## B17N15 [R3m, no. 160]
DFT-HSE06 results
ΔHf: -1.1 eV atom⁻¹

## Sr2LaAl2O7 [I4/mmm, no. 139]
DFT-r2SCAN results
ΔHf: -3.2 eV atom⁻¹

## Y2AlSi [P2_1/m, no. 11]
DFT-PBEsol results
ΔHf: -0.7 eV atom⁻¹

## Mn3Pd6Pb [P4/mmm, no. 123]
DFT-r2SCAN results
ΔHf: -0.5 eV atom⁻¹

## Ag2BiO4 [I4_1/a, no. 88]
DFT-r2SCAN results
ΔHf: -0.6 eV atom⁻¹

## VF2 [I4/m]
r2SCAN+U results
ΔHf: -2.9 eV atom⁻¹

## Co2Al5 [P6_3/mmc, no. 194]
DFT-r2SCAN results
ΔHf: -0.4 eV atom⁻¹
observed: formation enthalpy = -294 kJ/mol (ε)

## LuBiO4 [P2/c, no. 13]
DFT-r2SCAN results
ΔHf: -2.2 eV atom⁻¹

## Cs2NiAlMo4O16 [P-1]
r2SCAN+U results
ΔHf: -2.1 eV atom⁻¹

## Rb7Al6Si6 [I4mm, no. 107]
r2SCAN+rVV10 results
ΔHf: -0.1 eV atom⁻¹

## TiNi15Cu14H16 [P1, no. 1]
DFT-r2SCAN results
ΔHf: 0.0 eV atom⁻¹

## SnGe2F8 [P21/c]
r2SCAN+rVV10 results
ΔHf: -2.4 eV atom⁻¹

## LiMg3Ti7SiO16 [P1, no. 1]
r2SCAN+U results
ΔHf: -3.1 eV atom⁻¹

## Ru4Pt3 [I4/mmm, no. 139]
DFT-r2SCAN results
ΔHf: 0.0 eV atom⁻¹

## CuTcO4 [P3_121, no. 152]
r2SCAN+U results
ΔHf: -1.4 eV atom⁻¹

## Ga10As13I3 [Pm-3, no. 200]
DFT-r2SCAN results
ΔHf: -0.2 eV atom⁻¹

## Sr5Ni8Co10O36 [P-1, no. 2]
r2SCAN+U results
ΔHf: -1.4 eV atom⁻¹

## calcite-type zinc carbonate
r2SCAN+rVV10 results
ΔHf: -1.6 eV atom⁻¹
observed: formation enthalpy = -812.78 kJ/mol, or -1.6848 eV/atom (298.15 K)

## Ba5Bi2Te2 [P2_1/c, no. 14]
r2SCAN+rVV10 results
ΔHf: -1.6 eV atom⁻¹

## Cu17Al16Si4O42 [Cm, no. 8]
r2SCAN+U+rVV10 results
ΔHf: -2.4 eV atom⁻¹

## K2TiO2(O2) [C2/c, no. 15]
DFT-r2SCAN results
ΔHf: -2.3 eV atom⁻¹

## La3Bi2Ga3O12 [P1]
DFT-r2SCAN results
ΔHf: -2.4 eV atom⁻¹

## TlIn7P8 [P3m1, no. 156]
r2SCAN+rVV10 results
ΔHf: -0.3 eV atom⁻¹

## Ti4Ni3Pd9 [P-6m2, no. 187]
DFT-r2SCAN results
ΔHf: -0.6 eV atom⁻¹